DFT results

V2O2Se [I41md, No. 109] was studied in PBEsol, where its crystallographic density D_x equals 4.934 g/cm^3, its mean nearest-neighbour (NN) spacing equals 1.977 angstrom, its unit-cell parameter a equals 5.650 angstrom, its lattice parameter c equals 8.976 angstrom and its average distance from the Se site to its 2 nearest neighbors equals 2.397 angstrom. SrAl2TiO6 [R32, No. 155] was studied in PBEsol, where its crystallographic density D_x equals 4.691 g/cm^3, its mean nearest-neighbour (NN) spacing equals 1.910 angstrom, its unit-cell parameter a equals 5.202 angstrom, its lattice parameter c equals 12.93 angstrom and its average distance from the Ti site to its 3 nearest neighbors equals 1.905 angstrom.